First-principles data

crystal	space group	functional	log-log slope of magnetic moment versus volume	K [GPa]
Ag4CuF5	I4/m	r2SCAN	0.05	77.8
MgZr3Mn2	P4/mmm	r2SCAN	0.89	74.2
V2WCr3	Cmmm	r2SCAN	5.48	169
CuRh(SO4)2	C2/m	r2SCAN	-3.05	51.0
BaCoZn2Ga	P4/mmm	r2SCAN	3.48	62.9
VCuZn2	P4/mmm	r2SCAN	2.01	124
CaY3	P-6m2	r2SCAN	-0.04	33.5
Ti5GaSi2	I4/mcm	r2SCAN	2.55	128